Computed values

| crystal | symmetry | case | method | remark | optical anisotropy Δn (ne − no) | expt. |
|---|---|---|---|---|---|---|
| AlYCO | #186 | - | PBEsol | - | -0.389 | - |
| V2YLaO8 | #119 | - | PBEsol | - | 0.217 | - |
| Nb3Rb2KO9 | #156 | - | PBEsol | - | -0.112 | - |
| Al2NP | #115 | - | r2SCAN | doubtful: two programs disagree under PBEsol | 0.091 | - |
| molybdic oxide | #173 | - | PBEsol | doubtful: two programs disagree under PBEsol | -0.052 | - |
| Mg2SiS4 | #227 | - | LDA | - | 0.000 | - |
| Mg4ZnO5 | I4/mmm | - | PBEsol | - | -0.024 | - |
| PdScAs | #216 | - | EV93 | - | 0.000 | - |
| HgSrO2 | #194 | with the lattice vectors of CaHgO2 | PBEsol | doubtful: two programs disagree under PBEsol | 0.254 | - |
| ThHfSi2O8 | #119 | - | PBEsol | - | 0.060 | - |
| Al2AsP | R3m | - | PBEsol | - | -0.002 | - |
| NaRbTeI6 | #149 | - | r2SCAN | doubtful: two programs disagree under PBEsol | -0.129 | - |
| Lu2S2Te | #164 | - | PBEsol | - | -0.017 | - |
| strontium metatantalate | #123 | - | r2SCAN | - | -0.009 | - |
| akimotoite (magnesium metasilicate) | - | - | r2SCAN | doubtful: two programs disagree under PBEsol | -0.029 | MgSiO3 (enstatite, Pbca): size of the birefringence 0.01 (at 589 nm) |
| LiNaO2 | #187 | - | r2SCAN | doubtful: two programs disagree under PBEsol | 0.267 | - |
| cubic hafnium(IV) nitride | #220 | - | LDA | - | 0.000 | - |
| AlAgSiSe4 | #82 | - | r2SCAN | doubtful: two programs disagree under PBEsol | -0.047 | - |
| MgHgO2 | R-3m | - | PBEsol | doubtful | 0.276 | - |
| RbSrCaO6I | R3 | - | PBEsol | doubtful: two programs disagree under PBEsol | 0.035 | - |
| BaTe | Pm-3m | - | PBEsol | - | 0.000 | - |
| CuNa4KO2Se | #123 | -1.5% uniaxial strain parallel to [001] | PBEsol | doubtful: two programs disagree under PBEsol | 0.037 | - |
| Li2AuCl | Fm-3m | - | EV93 | - | 0.000 | - |
| Sr2STe | #129 | - | r2SCAN | doubtful: two programs disagree under PBEsol | -0.027 | - |